When the 119Sn Mössbauer spectrum of Mg4Ir2SnSi (P-6m2) is calculated with DFT-r2SCAN, the Sn isomer shift δ (vs. CaSnO₃ or SnO₂) is 1.60 mm/s, the tin quadrupole splitting Δ is -2.59 mm/s, the main component V_zz of the EFG tensor at Sn is 31.2 ×10²¹ V/m² and the Sn quadrupolar asymmetry parameter η_Q is 0.00.